PET-OMat-S (machine-learned potential) predicts that tetragonal ScMnC<sub>2</sub> (P4/nmm) has a formation energy per atom of -0.34 eV atom⁻¹. SevenNet-l3i5 (machine-learned potential) predicts that CaPd6Bi (Cmmm) (Cmmm order) has a formation energy per atom of -0.40 eV atom⁻¹. hybrid DFT (HSE06) predicts that tetragonal LuAsSb (P4/nmm) has a formation energy per atom of -0.75 eV atom⁻¹. DFT (r2SCAN) gives TaVN2 (P-3m1) a formation energy per atom of -1.13 eV atom⁻¹. rMS-RPBEl gives Mn2FeGe (P4/mmm) a formation energy per atom of -0.20 eV atom⁻¹. r²SCAN+D3(BJ) predicts that SbSe2 (C2/m) has a formation energy per atom of -0.24 eV atom⁻¹. SevenNet-l3i5 (machine-learned potential) predicts that orthorhombic NiAg<sub>5</sub> (Cmmm) has a formation energy per atom of 0.13 eV atom⁻¹. DFT-PBEsol predicts that triclinic BaSrCu<sub>2</sub>O<sub>8</sub> (P1) has a formation energy per atom of -1.24 eV atom⁻¹. DFT (LDA) gives monoclinic PdSi<sub>2</sub> (C2/m) (remark: doubtful: it includes the strain energy of another functional's geometry) a formation energy per atom of -0.26 eV atom⁻¹. DFT (r2SCAN) predicts that orthorhombic ReRu<sub>3</sub>Co<sub>2</sub> (Amm2) has a formation energy per atom of 0.10 eV atom⁻¹. rev-vdW-DF2 predicts that ZrNbI6 (P-31m) (remark: doubtful: a missing or small moment may come from starting with too little spin, or none) has a formation energy per atom of -1.03 eV atom⁻¹. hybrid DFT (HSE06) predicts that monoclinic Mg<sub>2</sub>Zn<sub>3</sub>Se<sub>3</sub>Te<sub>2</sub> (Cm) has a formation energy per atom of -0.94 eV atom⁻¹. DFT-PBEsol predicts that trigonal In<sub>3</sub>AlNP<sub>3</sub> (P3m1) has a formation energy per atom of -0.13 eV atom⁻¹. RPA@r²SCAN predicts that trigonal ordered SnS<sub>1.5</sub>Te<sub>0.5</sub> (P3m1) has a formation energy per atom of -0.42 eV atom⁻¹. DFT (r2SCAN) gives half-Heusler VCoGe a formation energy per atom of -0.40 eV atom⁻¹. vdW-DF2 gives Hf3TaAl2C2 (P-3m1) a formation energy per atom of -0.65 eV atom⁻¹. PET-OMat-S (machine-learned potential) predicts that Re3S5Se (P3m1) (remark: doubtful: it includes the strain energy of another functional's geometry) has a formation energy per atom of -0.23 eV atom⁻¹. PBEsol+D3 predicts that Cu2CdSnTe4 (I-42m) (remark: doubtful: it includes the strain energy of another functional's geometry) has a formation energy per atom of -0.12 eV atom⁻¹. DFT (LDA) predicts that monoclinic RhIn (C2/m) (remark: doubtful: it includes the strain energy of another functional's geometry) has a formation energy per atom of -0.32 eV atom⁻¹. DFT-PBEsol gives ZrCoGe2 (P4/nmm) a formation energy per atom of -0.63 eV atom⁻¹. PET-OMAD-S (machine-learned potential) predicts that cubic SbTe (Fm-3m) has a formation energy per atom of -0.01 eV atom⁻¹. DFT-PBEsol gives tetragonal HfNb<sub>5</sub>AlN<sub>7</sub> (I4mm) a formation energy per atom of -1.34 eV atom⁻¹. mBEEF gives VPt2S6 (R-3) (spins ferromagnetic) (remark: doubtful: it includes the strain energy of another functional's geometry) a formation energy per atom of -0.46 eV atom⁻¹. DFT (r2SCAN) gives hexagonal TaAu<sub>5</sub> (P-62m) a formation energy per atom of -0.03 eV atom⁻¹. MS-PBEl gives tetragonal Ru<sub>4</sub>FeAl<sub>3</sub> (P4/mmm) (remark: doubtful: it includes the strain energy of another functional's geometry) a formation energy per atom of -0.57 eV atom⁻¹. PET-OMat-S (machine-learned potential) gives trigonal CuCo<sub>3</sub>Au<sub>3</sub>In<sub>3</sub> (P3m1) a formation energy per atom of 0.09 eV atom⁻¹. hybrid DFT (HSE06) predicts that rhombohedral SnBi<sub>2</sub>ZrO<sub>6</sub> (R3) has a formation energy per atom of -1.75 eV atom⁻¹. MACE-MPA-0 (machine-learned potential) gives monoclinic V<sub>10</sub>Os (C2/m) a formation energy per atom of -0.16 eV atom⁻¹. DFT (r2SCAN) predicts that MgLa2FeO6 (C2/m) has a formation energy per atom of -3.00 eV atom⁻¹. r²SCAN-L predicts that Ti2Sn3S2Se8 (P3m1) (remark: doubtful: it includes the strain energy of another functional's geometry) has a formation energy per atom of -0.74 eV atom⁻¹. DFT-PBEsol predicts that tetragonal Ga<sub>4</sub>Bi<sub>2</sub>SeS (I-4m2) has a formation energy per atom of -0.17 eV atom⁻¹. DFT (r2SCAN) gives orthorhombic LaCu<sub>2</sub>Si (Cmcm) a formation energy per atom of -0.39 eV atom⁻¹.